HSE predicts that F on the N site (site 3 of 8) in Cr2WMoN4 (P3m1, No. 156) (4.17% F-doped) (remark: doubtful: the cell isn't fully relaxed) has an electronic density of states near the Fermi level (within about 0.4 eV) of 0.335 states/eV per atom.
r²SCAN predicts that a neutral H interstitial in ordered Hf0.6Zr0.4C (I4/mmm, No. 139) (50-atom supercell) has an electronic density of states near the Fermi level (within about 0.4 eV) of 0.131 states/eV per atom.
GGA-PBEsol predicts that a neutral Fe antisite on the Ni site in Fe5Co2Ni (I4/mmm, No. 139) (32-atom supercell) has an electronic density of states near the Fermi level (within about 0.4 eV) of 0.820 states/eV per atom, a spin polarization near the Fermi level of -41.95 %, a net μ_spin per cell of 70.56 μB and a maximum spin magnetic moment on a single atom of 2.699 μB.
r2SCAN+rVV10 predicts that Pb on the In site in Zr2InSn (P4/mmm, No. 123) (1 in every 8 substituted) has an electronic density of states near the Fermi level (within about 0.4 eV) of 0.496 states/eV per atom.
r²SCAN gives a neutral Al monovacancy (site 1 of 2) in Sc4AgAl3 (Pmmm, No. 47) (32-atom supercell) an electronic density of states near the Fermi level (within about 0.4 eV) of 0.681 states/eV per atom.
GGA-PBEsol gives La2PtPd3Al4 (P-4m2, No. 115) an electronic density of states near the Fermi level (within about 0.4 eV) of 0.737 states/eV per atom.
GGA-PBEsol gives Sn on the Bi site in PtPb3Bi (P42/mnm, No. 136) (1 in every 8 substituted) an electronic density of states near the Fermi level (within about 0.4 eV) of 0.414 states/eV per atom.
LDA (VWN) predicts that Be on the Ge site in Hf2Ge (I4/mcm, No. 140) (12.5% Be-doped) has an electronic density of states near the Fermi level (within about 0.4 eV) of 0.628 states/eV per atom.
GGA-PBEsol predicts that a neutral C interstitial in ullmannite-type PdSbSe (24-atom supercell) has an electronic density of states near the Fermi level (within about 0.4 eV) of 0.430 states/eV per atom.
HSE gives Cr substituting for Cu in infinite-layer SrCuO2 (P4/mmm) (1 in 8) an electronic density of states near the Fermi level (within about 0.4 eV) of 0.002 states/eV per atom, a net μ_spin per cell of 5 μB and a maximum spin magnetic moment on a single atom of 3.063 μB.
r2SCAN+SOC gives Ba2AuSe (Cmcm, No. 63) an electronic density of states near the Fermi level (within about 0.4 eV) of 0.536 states/eV per atom.
r2SCAN+D3(BJ) predicts that Hf2Ta2TeS3Se4 (Cm, No. 8) has an electronic density of states near the Fermi level (within about 0.4 eV) of 0.370 states/eV per atom and a formation energy referenced to the P2/m phases of HfTaS2Se2 and HfTaTe2Se2 of 5.727 meV per atom.
rVV10 predicts that Br on the Se site (next to 3 Sn) in TaSn3S4Se4 (P2/m, No. 10) (1 in every 8 substituted) has an electronic density of states near the Fermi level (within about 0.4 eV) of 0.291 states/eV per atom.
GGA-PBEsol predicts that Mo3Rh (Pm-3n) has an electronic density of states near the Fermi level (within about 0.4 eV) of 1.159 states/eV per atom.
GGA-PBEsol gives a neutral Cu vacancy (14-fold site) in Mg5RhCu4 (P4/mmm) (40-atom cell) an electronic density of states near the Fermi level (within about 0.4 eV) of 0.328 states/eV per atom.
vdW-DF gives ordered Zr0.6Ti0.4O (C2/m, No. 12) (remark: doubtful: the average over energy may be far from the value at the Fermi level itself, and can even change the other way) an electronic density of states near the Fermi level (within about 0.4 eV) of 0.445 states/eV per atom.